DFT results

* ZrO$_{2}$ (P4$_{2}$/nmc): DFT (r2SCAN) strongest Raman line 300 cm-1, strongest Raman line percent of area 52, strongest Raman line efficiency 390 ×10⁻⁹ per cm per sr, total Raman efficiency 750 ×10⁻⁹ per cm per sr, mean electronic permittivity 5.07; vs observed: electronic permittivity = 4.9 (tetragonal, orientation average)